DFT results

## TaCo2 (#227), Cr(Co) center, 1 in 16
GGA-PBEsol results
remark: doubtful
total magnetization of the cell: 1.304 μ_B
maximum spin magnetic moment on a single atom: 0.126 μ_B

## Hf2Si (dihafnium silicide) (#189), (10-10) face, 18.8 Å film
vdW-DF2 results
calculated bandgap energy: 0.00 eV

## HfCoGe (001) surface (#62), 10.7 Å film
HSE06 results
work function φ: 3.72 eV

## AgGaP2SeS5 (#1)
rev-vdW-DF2 results
strong-absorption onset (α = 10 μm⁻¹): 2.422 eV
spectral reflectance at 589 nm: 30.14 %
index of refraction n for 589 nm light: 3.422
extinction coefficient at 589 nm: 0.200
index of refraction n for 193 nm light: 2.424
extinction coefficient at 193 nm: 2.138

## Ga3Al2NP4 (Cm), (010) surface, 5.6 Å film
LDA results
E_vac − E_CBM: 5.04 eV

## Pd2AgTe4 (#227), Na(Ag) center, 1 in 8
PBEsol+SOC results
density of states N(E) averaged over approximately EF ± 0.4 eV: 0.579 states/eV per atom

## Pb2O3 (P21/c), (001) surface, 7.2 Å film
HISS results
E_vac − E_CBM: 4.18 eV

## CdHgMgO3 (#9)
r²SCAN results
ΔEf: -1.45 eV per atom

## HfZrRuRh (#216)
GGA-PBEsol results
density of states N(E) averaged over approximately EF ± 0.2 eV: 0.743 states/eV per atom
polycrystalline shear modulus in the Voigt-Reuss-Hill approximation: 47.42 GPa
isotropic Young's modulus in the Voigt–Reuss–Hill (VRH) scheme: 131.7 GPa
C11: 235.0 GPa
C12: 176.7 GPa
C44: 65.67 GPa

## Hf3VC2As2 (#156), neutral v(Hf) center (site 3 of 3), 32-atom cell
r²SCAN results
density of states N(E) averaged over approximately EF ± 0.4 eV: 0.444 states/eV per atom

## Ba2HgSbBi (Cmc21), (100) surface, 9.8 Å film
SG4 results
E_vac − E_CBM: 2.79 eV

## GaAlSeS (#156), neutral V(S) center, 36-atom cell, from the pure elements
HSE06+D3(BJ) results
remark: doubtful: it includes the strain energy of another functional's geometry
ΔEf: 4.63 eV

## LaZrSbO6 (11-20) surface (#149), 5.4 Å film
r2SCAN+D3(BJ)-ATM results
calculated bandgap energy: 3.12 eV

## Y4Ni2Si3Ge (#8)
GGA-PBEsol results
mass per unit volume: 5.619 g/cm^3
average nearest-neighbour interatomic distance: 2.587 Å
lattice parameter along the a axis: 10.20 Å
b-axis length: 4.152 Å
length of lattice vector c: 9.971 Å
lattice parameter β (conventional cell): 118.1 deg

## Y5ZrSb6 (#12), neutral V(Sb) center (site 2 of 2), 36-atom cell, from the pure elements
PET-OMAD-S (machine-learned potential) results
ΔEf: 3.30 eV

## CaCu2Al2 (P4/nmm), (100) surface, 4.1 Å film
GGA-PBEsol results
surface energy σ: 1.18 J m-2